Computed values

CuIn$_{3}$As$_{2}$S$_{2}$ in No. 115
functional: GGA-PBEsol
lowest ω$_{opt}$(Γ) (< 0 if imaginary): 40.87 cm-1

LiRuC$_{2}$O$_{6}$ in No. 148
functional: PET-OMat-S (machine-learned potential)
lowest ω$_{opt}$(Γ) (< 0 if imaginary): 218.9 cm-1

SrBiSbB2O7 in R3
functional: MACE-MPA-0 (machine-learned potential)
lowest ω$_{opt}$(Γ) (< 0 if imaginary): 21.00 cm-1

Ta$_{4}$ZnTlC$_{2}$ in No. 187
functional: PET-OMAD-S (machine-learned potential)
lowest ω$_{opt}$(Γ) (< 0 if imaginary): 47.40 cm-1

C$_{30}$H$_{36}$Br$_{2}$N$_{2}$O$_{4}$ in No. 2, at 1.5 GPa
functional: PET-OMAD-S+D3(BJ) (machine-learned potential)
lowest ω$_{opt}$(Γ) (< 0 if imaginary): 36.03 cm-1

TaNbBiO7F in Amm2
functional: SevenNet-l3i5 (machine-learned potential)
lowest ω$_{opt}$(Γ) (< 0 if imaginary): -289.3 cm-1

Ca$_{2}$HgO$_{2}$Br$_{2}$ in No. 12
functional: MACE-MPA-0+D3(BJ) (machine-learned potential)
lowest ω$_{opt}$(Γ) (< 0 if imaginary): 56.68 cm-1

MoWSi$_{2}$C$_{4}$ in No. 156
functional: PET-OMAD-S (machine-learned potential)
lowest ω$_{opt}$(Γ) (< 0 if imaginary): 98.89 cm-1

Fr$_{2}$PdH$_{4}$ in No. 139
functional: GGA-PBEsol
lowest ω$_{opt}$(Γ) (< 0 if imaginary): 25.67 cm-1
mean electronic dielectric constant ε$_{∞}$: 3.169
long-wavelength refractive index n$_{∞}$ averaged over polarisation directions: 1.780
birefringence Δn (n$_{e}$ − n$_{o}$): 0.003

BaLi$_{2}$O$_{2}$ in No. 141
functional: WC
lowest ω$_{opt}$(Γ) (< 0 if imaginary): -60.39 cm-1

CuZnScSe$_{3}$ in No. 8
functional: MACE-MPA-0 (machine-learned potential)
lowest ω$_{opt}$(Γ) (< 0 if imaginary): 31.48 cm-1

C$_{18}$H$_{10}$Cl$_{2}$N$_{2}$O$_{4}$ in No. 14
functional: BEEF-vdW
lowest ω$_{opt}$(Γ) (< 0 if imaginary): 28.50 cm-1

IrNi$_{3}$ in No. 12
functional: SevenNet-0 (machine-learned potential)
lowest ω$_{opt}$(Γ) (< 0 if imaginary): 104.1 cm-1

InAl$_{5}$NAs$_{5}$ in No. 156
functional: SevenNet-0 (machine-learned potential)
lowest ω$_{opt}$(Γ) (< 0 if imaginary): -156.9 cm-1

LaIn$_{2}$BiSe$_{4}$ in No. 10
functional: MACE-MPA-0 (machine-learned potential)
lowest ω$_{opt}$(Γ) (< 0 if imaginary): 25.38 cm-1

Zr$_{6}$C$_{2}$O in No. 136
functional: CHGNet 0.3.0 (machine-learned potential)
lowest ω$_{opt}$(Γ) (< 0 if imaginary): -73.29 cm-1